DFT results

* B-Ta2O5 (C2/c), interstitial Si: DD-RSH-CAM (remark: a lower state may be missing; this method missed its lab check on levels) FWHM at 300 K of the luminescence from hole capture by a centre of charge +3 0.76 eV
* ferroelectric LiTaO3, Al at the Li position: DD-RSH-CAM FWHM at 300 K of the luminescence from hole capture by a centre of charge +1 0.67 eV
* ferroelectric LiNbO3 (R3c), H on O's site: hybrid DFT (HSE06) (remark: this method missed its lab check on levels) FWHM at 300 K of the luminescence from hole capture by a centre of charge 0 0.75 eV
* alpha-Al2O3, N at an interstitial site: DD-RSH-CAM (remark: a lower state may be missing; this method missed its lab check on levels) FWHM at 300 K of the luminescence from hole capture by a centre of charge -1 1.03 eV
* zinc-blende ZnSe (F-43m), interstitial Mo: hybrid DFT (HSE06) (remark: a lower state may be missing; this method missed its lab check on levels) FWHM at 300 K of the luminescence from hole capture by a centre of charge +1 0.30 eV
* ceria (CeO2), As at the Ce position: DD-RSH-CAM (remark: this method missed its lab check on levels) FWHM at 300 K of the luminescence from hole capture by a centre of charge 0 0.66 eV
* As2Se3 (No. 12), Mo at the As position, on the 4i site with 6 Se neighbours at a mean 2.68 Å: hybrid DFT (HSE06) (remark: this method missed its lab check on levels) PL band width W(300 K) for electron capture by the +1 state 0.21 eV
* B4C (No. 8), H at the C position, on the 2a site with 4 B neighbours at a mean 1.56 Å: DD-RSH-CAM (remark: this method missed its lab check on levels) PL band width W(300 K) for electron capture by the 0 state 0.55 eV
* zeta-Nb2O5, Ru at the Nb position: DD-RSH-CAM FWHM at 300 K of the luminescence from hole capture by a centre of charge -1 0.65 eV
* C-type Y2O3, B at the Y position, on the 8a site with 6 O neighbours at a mean 2.28 Å: hybrid DFT (HSE06) PL band width W(300 K) for electron capture by the +1 state 0.69 eV
* YAG (Y3Al5O12) (Ia-3d), Mg on Y's site: hybrid DFT (HSE06) (remark: a charge may not be stable; not checked against measurements) PL band width W(300 K) for electron capture by the 0 state 0.77 eV
* wurtzite GaN (P63mc), Ba on Ga's site: DD-RSH-CAM (remark: this method missed its lab check on levels) PL band width W(300 K) for electron capture by the 0 state 0.53 eV